crystal & symmetry & system & theory & remark & result \\
\hline
orthorhombic W₂VSnS₈ & Imm2, orthorhombic & - & rVV10 & - & N(E) within ~0.4 eV of EF 0.268 states/eV per atom; spin polarization near EF 24.75 %; maximum local spin moment 1.003 μB \\
CdZn5SeTe5 & P3m1 & I substituting for Se, 1 in 4 & DFT (PBEsol) & doubtful & total spin magnetic moment of the cell 0.255 μB; maximum local spin moment 0.010 μB \\
cubic BaCuAs & P2₁3, cubic & (001) surface plane, 9.9 Å slab & HSEsol & - & ionisation energy 3.3 eV \\
triclinic NbV₃S₁₂ & P1, triclinic & - & MACE-MPA-0 (machine-learned potential) & doubtful: it includes the strain energy of another functional's geometry & enthalpy of mixing ΔH_mix from the P1̄ end members NbS₃ and VS₃ 12.71 meV atom⁻¹ \\